rhombohedral CdGaSbSe (space group R3m); PET-OMAD-S (machine-learned potential); lowest optical phonon frequency at Γ (imaginary shown as negative) 38.10 cm^-1
tetragonal MgZn2O3 (space group I4/mmm), +1.5% (001) biaxial strain; DFT-r2SCAN; strain component in the direction normal to (001) -1.397 %
trigonal GeSi5 (space group P3m1); DFT-PBEsol; elastic tensor component C13 40.99 GPa; elastic tensor component C33 186.8 GPa; elastic tensor component C44 54.57 GPa; ν_H 0.225; empirically predicted hardness H_V 9.121 GPa; polycrystalline longitudinal elastic wave velocity v_l 7.685 km/s
AlNb2W3 (space group P4/mmm); DFT-PBEsol; bulk modulus B 232 GPa
orthorhombic InAuSb2 (space group Pmm2), with the lattice vectors of InGaSb2; DFT-r2SCAN (remark: doubtful: the cells may differ in a second way, such as a distortion that only some of them made, so their differences needn't come from the stated change; without LO-TO splitting); highest optical phonon frequency at Γ 126 cm^-1
monoclinic Ti2MoGeSi5 (space group C2); r²SCAN+SOC; volume per atom 14.0 Å3/atom
trigonal NaLiH6PtO6 (space group P3); MACE-MPA-0+D3(BJ) (machine-learned potential); formation energy per atom -1.31 eV/atom
orthorhombic CsKZnSiTe4 (space group I222); DFT-HSE06; average nearest-neighbor distance around K (CN = 10) 3.772 Å